Within r2SCAN+rVV10, the reaction O-H* + HfCl4 → O-HfCl3* + HCl at a full inhibitor layer of acetylacetone (enol) (bound by Hacac + OH* → C5H7O2* + H2O; 2.5 per nm²) on OH-terminated disordered RuO2 layer on Ru(0001) at 3.8 OH/nm², modelling native ruthenium oxide (1.57 nm² periodic slab model) (remark: not checked against measurements; one patch of a glass that a learned potential made) is found to have an E(separated products) − E(separated reactants) of -1.54 eV.
The reaction O-H* + TiCl4 → O-TiCl3* + HCl at a full inhibitor layer of butanethiol (bound by BuSH + OH* → C4H9S* + H2O; 2.7 per nm²), less one molecule per cell, on amorphous TiO2 film surface with an areal OH density of 4.1/nm² (1.46 nm² periodic slab model) was studied in optB88-vdW//r2SCAN+rVV10 (remark: not checked against measurements; one patch of a glass that a learned potential made), where its adsorbed-product state energy with respect to the isolated reactants equals -0.70 eV and its E(separated products) − E(separated reactants) equals -0.43 eV.